Simulation summary

Q: What does r2SCAN+rVV10 give for the cubic Au(111)/hexagonal ZnO(11-20) interface?
A: The shortest distance across is 2.39 Å and the interface dipole is 0.11 eV.